First-principles data

the aqueous oxidation of the Si-Si bond of Si(SiH3)3-SiH3 (a cluster model of silicon) by H2O2 with HCl, 3 further explicit waters, etchant at 1 mol/L, its parts already together, one-step oxidation by LC-ωPBE-D3(BJ)/SMD//B3LYP-D4 (remark: this method missed its lab check; the change with temperature is unreliable) → log₁₀(k_TST/s⁻¹) per bond (80 °C, [preassociated etchant] = 1 M) -10.1
amorphous Ga-Zn oxide (Ga:Zn = 5:1), Ga atom (bonded to 5 O at 1.84 to 2.12 Å), defect-free, quenched sample 5 by r²SCAN with semicore states (remark: such values missed their lab check; a learned potential made the glass) → NQCC C_Q for Ga-71 -25.1 MHz
amorphous InGaZnO_x (In/Ga/Zn molar ratio 10/1/1), O atom (bonded to 4 In; 2.94 Å from the defect) at an O vacancy holding one H (charge +1; as H on metal; the missing O was bonded to 4 In; nearest metals In at 2.0 Å, In at 2.5 Å, In at 2.6 Å, In at 3.4 Å and In at 4.2 Å) by DFT (r2SCAN) (remark: not checked against measurements; a learned potential made the glass; without the cell's charged background, about 0.2 eV higher per unit of positive charge; with the core hole its sign may differ) → O 1s BE shift (initial state only) vs. mean O BE of the defect-free film 0.17 eV, change in the atom's initial-state O 1s binding energy on introducing the defect -0.08 eV
gas-phase dissociation MoCl4(thf)2 → MoCl4(thf) + THF, thf: tetrahydrofuran by ωB97M-V//ωB97X-D3(BJ) (remark: not checked against measurements) → 0 K bond dissociation energy 0.79 eV
bare RuAl(110), ordered monolayer of the carboxylic acid C8H8O2 (R-COOH → RCOO* + ½ H2, R = benzyl), 3.99 molecules per nm², 2 per cell by rev-vdW-DF2 (remark: this kind of calculation missed its lab check; r2SCAN+rVV10's magnetism here may be an artefact; such tilts were far too large) → average cant angle of the tails, measured from the surface normal 68 deg
lead selenide (PbSe) (Fm-3m), decohesion between adjacent (100) planes, both surfaces Pb–Se terminated, initial interplanar distance 3.09 Å at the cleavage plane by DFT (r2SCAN) → surface broken bond density D_b 10.5 per nm², elastic stiffness C′_33 (x′_3 along the plane normal) 128 GPa
reaction Rh(cyclo[CH2CHCHCHCHCH])(EtCp)* → Rh(EtCp)* + cyclo[CH2CHCHCHCHCH]* on Rh(111) by harmonic transition-state theory on RPBE//rev-vdW-DF2 (remark: an adsorbate's ring lies on the surface, and has nearly left its metal; an earlier saddle may be higher) → log10(k_f/s⁻¹) at 200 °C 7.5, log10(k_f/s⁻¹) at 300 °C 8.4, log10(k_f/s⁻¹) at 400 °C 9.1
Ru(acac)2(CO)2* → Ru(acac)2(CO)* + CO* on O-modified Ru(0001) (O coverage 5.0 nm⁻²), 1.59 nm² cell, acac: acetylacetonate by harmonic transition-state theory on r²SCAN+rVV10//rev-vdW-DF2 (remark: the same calculation in rev-vdW-DF2 missed its lab check on clean surfaces' barriers; may be too fast, as any rise to the separated fragments isn't counted) → log10(k_f/s⁻¹) at 200 °C 8.4, log10(k_f/s⁻¹) at 300 °C 9.2, log10(k_f/s⁻¹) at 400 °C 9.7
gas-phase abstraction NbH3Cp2 + CH3 → NbH2Cp2 + CH4 by r²SCAN-D4//ωB97X-D3(BJ) (remark: the same calculation in ωB97M-V missed its lab check on activation energies) → ΔH‡(298 K) relative to separated reactants on the doublet surface -0.8 kJ/mol
bare Cu(111) surface, Cu atom (in C10H14CuO4; bonded to 2 O and C, and to 3 Cu of the surface) of the adsorbed product of the step Cu(acac)2 → Cu(acac)* + acac*, adsorbate coverage of 1.14 per nm² by PBEsol ΔSCF on r²SCAN+rVV10 geometries (remark: its lab check passed, but had no case like this; the product may have lower forms; less sure for a transition metal in a compound) → Cu 2p3/2 core-level binding energy relative to E_F (calibrated against one experimental peak) 931.90 eV, Cu 2p3/2 relative binding energy (substrate line set to zero) -0.91 eV
pristine monoclinic ZrO2(-111), surface Zr atom (bonded to 6 O, and to O of the adsorbate; 1.3 Å below the adsorbate-free surface's top heavy atom) beside intact adsorbed AlMe2(OiPr), adsorbate coverage of 0.75 per nm² by r²SCAN ΔSCF on r²SCAN+rVV10 geometries (remark: its lab check passed, but had no case like this; its calibration, in a metal, may not carry over; less sure for a transition metal in a compound) → Zr 3d5/2 core ionization energy (relative to the vacuum level of the surface with no adsorbate, calibrated using one experimental peak) 186.79 eV
bare Co(0001) surface, Sn atom (bonded to 3 Co of the surface) of reacted SnCl4 (split into Sn (on Co) and 4 × Cl (on Co)), adsorbate coverage of 1.19 per nm² by PBEsol ΔSCF on r²SCAN+rVV10 geometries (remark: not checked against measurements; other products may be lower) → XPS chemical shift of Sn 3d5/2 vs. Sn bonded to 4 Cl in SnCl4(g) (adsorbate-free surface work function added) -4.86 eV
amorphous InGaZnO_x (In/Ga/Zn molar ratio 1/3/6), Zn atom (bonded to 3 O; to 4 O without the defect; 1.55 Å from the defect) at an O vacancy with one H 3.6 Å away (charge -1; as H on metal; the missing O was bonded to 4 Zn; the metals nearest to the vacant site are Zn at 1.6 Å, In at 1.6 Å, Zn at 1.9 Å, Zn at 3.3 Å and Zn at 3.5 Å) by DFT (r2SCAN) (remark: such values missed their lab check; a learned potential made the glass; metals trap two of the electrons, and in HSE06 such forms are almost never as stable as charge +1) → ⁶⁷Zn C_Q -25.4 MHz, electric-field-gradient (EFG) asymmetry η 0.74
InAlP2 (P-4m2) with 6.25% of the P sites occupied by S (1.4×10²¹ cm⁻³), ordered alloy, neutral dopants in a periodic supercell, undoped r2SCAN lattice parameters, without SOC by DFT (r2SCAN) (remark: not checked against measurements) → energy of the conduction-band valley on the Γ→Z line at 0.21 of its length relative to the CB minimum, undoped host 0.133 eV, variation with doping of E_c − E_CBM for the valley at 0.21 of the way from Γ to Z -0.031 eV, E_R − E_c in the undoped host 0.264 eV, Δ energy of the R conduction valley above the CBM, doped vs. undoped -0.074 eV
(0001)-oriented hexagonal La2O3 with a hydroxylated surface carrying 10.0 OH sites per nm², Cl atom (in Cl3Zr; bonded to Zr) of the adsorbed product of the step O-H* + ZrCl4 → O-ZrCl3* + HCl, adsorbate coverage of 0.83 per nm² by PBEsol ΔSCF on r²SCAN+rVV10 geometries (remark: its lab check passed, but had no case like this; one of several forms of this termination; the surface is metastable, as it has a lower form; the product may have lower forms; a little less sure, as it converged slowly) → Cl 2p3/2 core ionization energy (relative to the vacuum level of the surface with no adsorbate, calibrated using one experimental peak) 201.93 eV
reaction SiH3Cl* → SiH2Cl* + H* on Si-terminated IrSi(011) (axes b < a < c) precovered with 7.6 Si per nm², 1.57 nm² of surface per periodic cell by harmonic transition-state theory on optB88-vdW//rev-vdW-DF2 (remark: the same calculation in rev-vdW-DF2 missed its lab check on clean surfaces' barriers) → log10(k_f/s⁻¹) at 200 °C 9.3, log10(k_f/s⁻¹) at 300 °C 9.7, log10(k_f/s⁻¹) at 400 °C 10.0, base-10 logarithm of the per-site reverse rate constant in s⁻¹ at 300 °C and unit coverages 2.4, log10 of the reaction probability per incident gas molecule at 300 °C -1.7
MoF6 on Al-precovered Mo(321) (5.4 Al/nm²), 1.11 nm² of surface per periodic cell by rev-vdW-DF2 (remark: this method missed its lab check on clean surfaces) → adsorbate binding energy (negative = attractive) -3.37 eV
otherwise hydrogen-terminated Si(001)-2×1 surface, reaction Ge2H5* + H* → GeH2* + GeH4(g) (elimination from an adsorbed fragment; the group's GeH3 leaves with the other site's H, and its Ge atom bonds to that site) at the two atoms of one dimer (Si-Ge2H5 and Si-H), calculated in a cell of 2.36 square nanometers by HSE06-D3(BJ)//r²SCAN+rVV10 with a ωB97M-V cluster correction (remark: not checked against measurements; a higher saddle may lie on the way; other bonds change too; the saddle covers only part of the step) → activation barrier for the reverse reaction, starting from the adsorbed products 1.36 eV
bare MgO(100) surface, ordered monolayer of the alcohol C12H26O (R-OH → RO* + H*, R = dodecyl, H* on a surface anion), packing density 3.25 molecules/nm², 2 per supercell by r²SCAN+rVV10 on rev-vdW-DF2 geometries (remark: this kind of calculation missed its lab check; such changes were mostly too negative; protons moved, so the layer isn't quite the equation's product) → vacuum level shift ΔE_vac on coating, excluding band bending 0.08 eV
Ir (Fm-3m), Sn solute atom at the (111) surface, surface: vicinal (332) (unreconstructed), step: B (close-packed, triangular microfacet), terrace width: 12.5 Å, coverage: 1 Sn/8.1 Å of step, configuration: step-attached adatom by DFT-PBEsol (remark: converged only to about 0.04 eV) → change in work function (Φ − Φ_clean) -0.17 eV
hydroxylated alpha-Al2O3 (0001) carrying 15.3 × 10¹⁴ bridging OH/cm², band of the Hf-O stretch of O bonded to C and Hf (mixed with the motion of the slab's own bonds; skeletal bend at Al bonded to six O; 2 modes per cell) at the reacting site after the step O-H* + Hf(OMe)4 → O-Hf(OMe)3* + MeOH, cell covering 1.4 square nanometres by DFT-PBEsol (remark: such values missed their lab check in r2SCAN+rVV10; the product may have lower forms; less sure, as it couples to atoms that were held) → ω_harm (intensity-weighted mean) 424 1/cm
wurtzite AlN (P63mc), Co at the Al position, μ_tot(q = +1) = 5 μB, μ_tot(q = 0) = 4 μB by DD-r²SCAN (remark: such values missed their lab check) → full width at half maximum of the emission band at 0 K for electron capture at charge +1 0.55 eV
oxygen interstitial (O_i) in the vicinity of the bixbyite In2O3(001)–amorphous Al2O3 interface, at a depth of 0.4 Å in amorphous Al2O3 from interface 2, bonded to 2 Al + 1 In for q = +2 and to 4 Al for q = -2 by DFT (r2SCAN) (remark: one site in one model; one charge is only metastable; the glass itself may hold the carrier; the defect moves or rebonds away from this site; its depth differs with its charge; the same calculation in HSE06 missed its lab check) → position of the +1/0 defect level above the bixbyite In2O3 valence band maximum 0.34 eV
Ruddlesden-Popper Sr4Ti3O10, (001) film clamped to the lattice of LaNiO3, space group Cmce, the ideal Ruddlesden-Popper cell's axes a ≤ b by PBEsol on r²SCAN+rVV10 geometries (remark: this method missed its lab check; the Ruddlesden-Popper cell can't hold tilts that may lower it) → ε_∞,aa 5.81, ε_∞ (E ∥ b) 5.81, optical dielectric constant along the c axis 5.44